Ta8MnMo in P-1, at 10 GPa by DFT-r2SCAN → density of states within about 0.2 eV of the Fermi level 0.842 states/eV per atom
cubic Cu3AsS4 in P-43m, +2.4% biaxial strain parallel to (001), zero out-of-plane strain by PBEsol+D3 → density of states within about 0.2 eV of the Fermi level 0.346 states/eV per atom, energy relative to the unstrained cell 11.42 meV/atom, mean in-plane stress, positive in tension 4.288 GPa
Zr3Ti3Ge2As in P-62m, +2% biaxial strain in the (0001) plane by HISS → density of states within about 0.2 eV of the Fermi level 0.265 states/eV per atom, mean in-plane stress, positive in tension 4.542 GPa
TaVGa2 in Amm2, +1.6% biaxial strain in the (001) plane by MS-PBEl → density of states within about 0.2 eV of the Fermi level 0.345 states/eV per atom, mean Fermi velocity 3.347 10⁵ m/s, energy relative to the unstrained cell 7.489 meV/atom, mean in-plane stress, positive in tension 4.409 GPa
BaSrMg in F-43m by rev-vdW-DF2 → density of states within about 0.2 eV of the Fermi level 1.605 states/eV per atom, mean Fermi velocity 2.580 10⁵ m/s
tetragonal WRuAg2 intermetallic in I-4m2 by DFT (LDA) → density of states within about 0.2 eV of the Fermi level 0.621 states/eV per atom, mean Fermi velocity 2.900 10⁵ m/s
L12 Rh3Zr by DFT-r2SCAN → density of states within about 0.2 eV of the Fermi level 0.820 states/eV per atom, mean Fermi velocity 4.670 10⁵ m/s, Drude plasma energy (mean over directions) 6.163 eV, resistivity times mean free path, ρλ (mean over directions) 7.294 10⁻¹⁶ Ω m²
Ti4MoAl3 in I4/mmm by DFT-r2SCAN → density of states within about 0.2 eV of the Fermi level 0.794 states/eV per atom
tetragonal RhNi2Mg3 intermetallic in P4/mmm by TM → density of states within about 0.2 eV of the Fermi level 0.389 states/eV per atom
ZrAs in R3m by OFR2 → density of states within about 0.2 eV of the Fermi level 0.271 states/eV per atom, mean Fermi velocity 3.198 10⁵ m/s
tetragonal Zr5Co intermetallic in P4/mmm, lattice fixed to that of Ti5Co by DFT-r2SCAN → density of states within about 0.2 eV of the Fermi level 0.825 states/eV per atom
hexagonal ZrAgAl intermetallic in P-6m2 by DFT-HSE06 → density of states within about 0.2 eV of the Fermi level 0.434 states/eV per atom, mean Fermi velocity 5.226 10⁵ m/s
tetragonal In2At3 in I4_1/amd by DFT-r2SCAN (remark: doubtful: the k-mesh, or the interpolation on it, may be too coarse) → density of states within about 0.2 eV of the Fermi level 0.173 states/eV per atom
tetragonal aluminum gallium germanide (AlGa2Ge) in P4/mmm by WC → density of states within about 0.2 eV of the Fermi level 0.375 states/eV per atom
Pb2SnSiAs4 in I-4, on the lattice of Cd2SnSiAs4 by r2SCAN+SOC → density of states within about 0.2 eV of the Fermi level 0.262 states/eV per atom
Hf3Sn in P63/mmc by vdW-DF3-opt1 → density of states within about 0.2 eV of the Fermi level 0.751 states/eV per atom